Computed values

compound & space group & case & functional & result \\
\hline
Mg2ZnO3 & Pmmm & - & HSE06@PBE & calculated band gap 4.31 eV \\
Fe$_{4}$Co$_{3}$ & R3 & under 10 GPa pressure & DFT-PBE & unit cell dimension a 6.403 Å; length of lattice vector c 5.923 Å; theoretical density 9.480 g/cm^3; avg. NN distance r$_{NN}$ 2.409 Å; shortest bond length from Fe to its first coordination sphere 2.408 Å; longest Fe–neighbour distance in the first coordination sphere 2.431 Å \\
Pd$_{2}$Ge & P6$_{3}$/mmc & at the lattice parameters of Ni$_{2}$Ge & DFT-PBE & density of states N(E) averaged over approximately E$_{F}$ ± 0.2 eV 0.357 states/eV per atom \\
CaCdO$_{2}$ & P4/mmm & (001) in-plane biaxial strain of +2.4% & PET-OMAD-S (machine-learned potential) & lowest zone-center optical phonon frequency (negative if imaginary) 124.0 cm-1 \\
MgZnPI & P3m1 & - & DFT (LDA) & C33 45.86 GPa; C44 3.50 GPa; Poisson's ratio (Voigt–Reuss–Hill average) 0.397; longitudinal wave speed c$_{L}$ in a polycrystal 3.497 km s⁻¹; polycrystalline transverse sound velocity 1.448 km s⁻¹; Debye temperature from elastic constants 163.7 K \\
Cd$_{2}$ZnTe$_{3}$ & Cmc2$_{1}$ & (010) in-plane biaxial strain of +1% & SevenNet-0 (machine-learned potential) & cell volume per atom 34.3 Å^3/atom \\
Ta2MoCN2 & P-6m2 & - & DFT-PBEsol & theoretical density 13.01 g/cm^3; avg. NN distance r$_{NN}$ 2.189 Å; unit cell dimension a 2.930 Å; length of lattice vector c 8.546 Å; mean Mo-site bond distance (CN = 6) 2.168 Å \\
TaSi4C5 & R3m & - & DFT-PBE & ΔH$_{f}$ -0.11 eV/atom \\